Computed values

compound; space group; case; functional; result
Al₃Co; Pm3̄m; -; EAM (force field); "transverse speed of sound in a polycrystal 2.879 km/s; elastic Debye temperature 394.6 K"
Ga₂AlP₃; Imm2; (100) surface plane, thickness t = 3.9 Å; DFT (PBEsol); electron affinity 3.8 eV